orthorhombic Al1 Mo3 Ru4 in Cmmm, in the Ta3Ru4Al lattice / HSE06 / calculated band gap 0.00 eV